First-principles data

When the second transition state in the aqueous cleavage of the Si-N bond of Si(OPO(OH)2)(OH)2-NHSiH3 (a cluster model of nitride in phosphoric acid) by OH⁻ (3 further explicit waters, etchant at 1 mol/L, associative path; at this point: Si-N breaks) is calculated with ωB97M-V/SMD//B3LYP-D4, the Si-N Wiberg bond order (bond to the leaving group) is 0.17, the intrinsic atomic orbital charge on the central Si is 1.89 e and the intrinsic atomic orbital charge on the leaving N is -0.98 e.

When gaseous CuHCl⁺ (singlet, rearranged, cation of: chlorohydridocopper) is calculated with ωB97X-D3(BJ), the Cu-H distance is 2.807 Å, the Cu-Cl distance is 2.251 Å and the Cl-Cu-H angle is 27 degrees.

We ran HSE06 hybrid DFT on a Fe$_{\mathrm{Ti}}$ center in anatase (TiO$_2$) (charge +1, spin 3/2, about D2d symmetry, nucleus: O with 1 Fe at 1.85 Å and 2 Ti at 1.98 Å, 1.85 Å from the atom with the most spin, mean of 2 alike) (remark: a lower, rearranged state exists) and found that its principal ¹⁷O hyperfine value (smallest in size) is -3.37 MHz, its principal ¹⁷O hyperfine value (middle in size) is 8.44 MHz, its principal ¹⁷O hyperfine value (largest in size) is -17.4 MHz and its core-polarization part of the isotropic ¹⁷O hyperfine coupling is 0.53 MHz.

When the reaction [C4H9S]* + Ru(EtCp)2 → EtCp* + [C4H9S]Ru(EtCp) (Ru(EtCp)2 = bis(ethylcyclopentadienyl)ruthenium) at a full inhibitor layer of butanethiol (bound by BuSH + OH* → C4H9S* + H2O; 5.6 per nm²) on Cu2O(100) with 5.6 bridging OH per nm² (a model of copper's native oxide) (1.43 nm² cell) is calculated with r2SCAN+rVV10 (remark: not checked against measurements; a surface atom is drawn up, over an unknown barrier; an inhibitor lifts off the surface, over an unknown barrier; from a constrained structure, not a true saddle), the transition-state energy (relative to the separated reactants) is 5.67 eV.

We ran HSE06-D3//r2SCAN+rVV10 on EtOH adsorbed on hydroxylated rutile SnO2(110), with 4.7 terminal OH and 4.7 bridging OH per nm² (coverage 0.78 per nm², intact) (remark: not checked against measurements; depends on the slab's thickness) and found that its adsorption energy (negative if bound) is -0.76 eV.

When the aqueous species Cr(C$_2$H$_4$NO$_2$)(H$_2$O)$_4$²⁺ (octahedral, quartet, ligand bound by 1 amine N and 1 carboxyl O; ligand, in any protonation state: glycinate) is calculated with B3LYP-D4/C-PCM with 12 explicit outer waters, the mean bond length from Cr to the ligand's carboxyl O is 1.964 Å, the mean bond length from Cr to the ligand's amine N is 2.072 Å, the mean bond length from Cr to water is 2.001 Å, the number of hydrogen bonds donated to the outer waters is 8 and the number of hydrogen bonds accepted from the outer waters is 1.

When an O vacancy with added F near the interface of amorphous SiO2 on amorphous InGaZnO4 (2.2 Å into the amorphous InGaZnO4 from interface 1) is calculated with HSE06 hybrid DFT (remark: one site in one model; a lower structure may be missing; not checked against measurements), the passivation reaction energy (negative if exothermic) exchanging atoms with F2 molecules (Fermi level at mid-gap of amorphous InGaZnO4) is -3.31 eV and the passivation reaction energy (negative if exothermic) from HF, releasing 1/2 H2 (Fermi level at mid-gap of amorphous InGaZnO4) is -0.41 eV.

We ran r2SCAN+rVV10 on 1L-NbOI$_2$ (NbOI$_2$-type) (under +2% biaxial strain, relaxed from a polar initial structure) (remark: not checked against measurements) and found that its valence band maximum relative to the vacuum above (at X) is -5.515 eV and its conduction band minimum relative to the vacuum above (at Y) is -4.262 eV.

When P63mc ZnO containing 2.6×10²¹ cm⁻³ of Ti_Zn substitutional defects (6.25% of Zn sites) (periodic charge-neutral doping, pristine r2SCAN lattice constants, SOC not included) is calculated with HSE06 on r2SCAN geometries (remark: not checked against measurements), the band velocity relative to the undoped band's (corrected for the array's band folding, at the Fermi surface) is 1.01, the spectral weight kept by the unfolded band (at the Fermi surface) is 94 %, the share of the band on Ti (at the Fermi surface) is 3.4 % and the share of the band on the replaced atom before doping (at the Fermi surface) is 2.7 %.

When the reaction SiH2N(CH3)2* → N(CH3)2* + SiH2* on Co/Si-terminated CoSi(100) is calculated with RPBE//rev-vdW-DF2 (remark: further bonds break past the saddle), the activation barrier from the adsorbed reactant is 1.17 eV.

We ran transition-state theory on r2SCAN+rVV10 on the reaction H* + H* → H2(g) (recombinative desorption) at neighbouring atoms of two dimers in one row (Si-H and Ge-H) on H-covered Si0.5Ge0.5(001)-2×1, strained to the lattice of Si (−2.0%) (2.36 nm² cell) (remark: this method missed its lab check on barriers; one random arrangement of the alloy) and found that its log10 of the rate constant of crossing the barrier in s⁻¹ (400 °C) is -0.9, its log10 of the rate constant of crossing the barrier in s⁻¹ (600 °C) is 2.6, its log10 of the rate constant of crossing the barrier in s⁻¹ (800 °C) is 4.8 and its log10 of the rate constant of crossing the barrier in s⁻¹ (1000 °C) is 6.3.

When W at the Σ9 (114)[1-10] symmetric tilt grain boundary in bcc Mo (substituting for Mo, 1.19 solute atoms per nm²) is calculated with LAK + Landauer transport (remark: the same calculation in r2SCAN missed its lab check on pure metals' clean boundaries; the solute hardly binds there; the solute's site lies off the boundary plane; may not be converged), the specific resistance added to the clean boundary's is 0.001 fΩ m², the specific resistance is 0.959 fΩ m², the mean electron reflection probability is 53.2 % and the Landauer conductance per area is 0.5544 ×10¹⁵ S/m².

We ran ωB97M-V//PBE0-D3(BJ) on gaseous TaEt4 and found that its ground-state spin multiplicity is 2.

When dissociative electron attachment to gas-phase TaF$_4$(NCO) yielding F⁻ and TaF$_3$(NCO) is calculated with r2SCAN-D4//ωB97X-D3(BJ) (remark: not checked against measurements), the thermochemical threshold energy at 0 K is 2.75 eV.

We ran ωB97M-V//ωB97X-D3(BJ) on the gas-phase oxidative addition Ru(C2H5)Cp(CO) + HCl → RuH(C2H5)CpCl(CO) and found that its Eckart tunneling factor at the highest transition state (100 °C) is 1.2, its Eckart tunneling factor at the highest transition state (200 °C) is 1.1, its Eckart tunneling factor at the highest transition state (300 °C) is 1.1 and its Eckart tunneling factor at the highest transition state (400 °C) is 1.1.

When the oxidation of the Si–Si bond in the silicon cluster model SiH$_2$(OH)–Si(SiH$_3$)$_3$ by aqueous peracetic acid (3 extra explicit H2O, [etchant] = 1 M, multistep oxidation pathway) is calculated with ωB97M-V/SMD//B3LYP-D4 (remark: this method missed its lab check), the gas-phase electronic part of the Gibbs energy barrier at 25 °C is 4.0 kJ/mol, the continuum solvation part of the Gibbs energy barrier at 25 °C is 3.5 kJ/mol, the zero-point part of the Gibbs energy barrier at 25 °C is 8.5 kJ/mol, the thermal enthalpy part of the Gibbs energy barrier at 25 °C is -4.4 kJ/mol and the entropic (-TΔS) part of the Gibbs energy barrier at 25 °C is 66.1 kJ/mol.